First-principles data

Task: estimate the PBEsol result for Zn5Mg2O7 [R3m, No. 160].
Answer: electron effective mass 0.20 m_0

Q: What does PBE+D3(BJ) give for In2TeSe [Cm] (remark: doubtful: the gap is so narrow that the bands may be inverted)?
A: The electron effective mass is 0.06 m_0.

Task: estimate the PBE+D3(BJ) result for CdCl2 [R-3m, No. 166].
Answer: electron effective mass 0.38 m_0

Q: What does GLLB-SC give for Cd2BaP2 [P-3m1, No. 164] (-0.8% isotropic strain within the (0001) plane)?
A: The electron effective mass is 0.16 m_0.

Task: estimate the GLLB-SC result for TiHfSi2O8 [Pmmm, No. 47] (remark: doubtful).
Answer: electron effective mass 1.07 m_0

Task: estimate the LAK result for CsH2PO4 [P21/m].
Answer: electron effective mass 0.47 m_0

Task: estimate the SCAN result for Mo3WS3Te5 [Cm, No. 8].
Answer: electron effective mass 0.61 m_0

Task: estimate the GLLB-SC result for CdZn3S4 [P3m1] (+6.75% shear strain between [0001] and [11-20]).
Answer: electron effective mass 0.19 m_0

Q: What does GLLB-SC give for quartz-type GaPO4?
A: The electron effective mass is 0.54 m_0.

Q: What does mBJ give for ZnBe2H6 [C222, No. 21] (remark: doubtful)?
A: The electron effective mass is 0.77 m_0.

Task: estimate the PBE result for Cu5AuCl6 [R3, No. 146] (remark: doubtful: the gap is so narrow that the bands may be inverted).
Answer: electron effective mass 0.18 m_0

Task: estimate the PBE result for Cs2NaI3 [P-3m1].
Answer: electron effective mass 0.32 m_0

Task: estimate the PBE result for cubic TaKO3 (-1% isotropic strain within the (001) plane).
Answer: electron effective mass 0.40 m_0
Experimentally, unstrained TaKO3 (perovskite, Pm-3m) has an electron mass of 0.8 m_e (density-of-states, Seebeck coefficient).

Task: estimate the rVV10 result for GeZnO2 [P21/m, No. 11].
Answer: electron effective mass 0.58 m_0

Q: What does r2SCAN give for SnTiBa2O6 [Pmm2, No. 25] (-1.6% strain applied along the [001] axis)?
A: The electron effective mass is 1.21 m_0.

Q: What does r2SCAN give for Hf2YKO6 [Amm2, No. 38] (remark: doubtful)?
A: The electron effective mass is 1.02 m_0.

Q: What does GFN1-xTB (tight binding) give for GeSi7C8 [P3m1, No. 156]?
A: The electron effective mass is 0.55 m_0.

Task: estimate the LDA result for Ge2SiN4 [I-42d, No. 122] (-1% isotropic strain within the (001) plane).
Answer: electron effective mass 0.33 m_0

Task: estimate the PBEsol result for Sr2BiNbO6 [I4/m].
Answer: electron effective mass 0.57 m_0

Q: What does PBEsol give for BAlN2 [P-4m2, No. 115] (-1.5% isotropic strain within the (001) plane) (remark: doubtful)?
A: The electron effective mass is 0.42 m_0.

Task: estimate the r2SCAN result for YTiAl2O6 [I-42m].
Answer: electron effective mass 1.20 m_0

Task: estimate the PBE result for GaScO3 [R3c, No. 161] (at the lattice parameters of ScAlO3) (remark: doubtful).
Answer: electron effective mass 0.57 m_0

Task: estimate the PBEsol result for orthorhombic TiLa2O5 (+1% isotropic strain within the (001) plane).
Answer: electron effective mass 2.12 m_0

Q: What does PBE give for a sheet of Sn2GeSe6 (+1.5% equibiaxial in-plane strain)?
A: The electron effective mass is 0.31 m_0.